Simulation summary

GFN1-xTB (tight binding) run on NbSe2 (niobium diselenide), freestanding sheet, in-plane εxx = εyy = +1.5% finished: DOS near EF (about ±0.2 eV) = 1.597 states/eV per atom, E(ε) − E(0) = 2.571 meV per atom, average in-plane stress (tensile positive) = 0.829 N/m
DFT (PBE) run on PtCoO2 (R-3m), +3% strain along [0001], no Poisson relaxation (remark: doubtful) finished: DOS near EF (about ±0.2 eV) = 0.228 states/eV per atom
DFT (LDA) run on PtTl4 (Im-3m), at 3 GPa finished: DOS near EF (about ±0.2 eV) = 0.511 states/eV per atom
vdW-DF run on Ru2Co (P-62m) finished: DOS near EF (about ±0.2 eV) = 1.204 states/eV per atom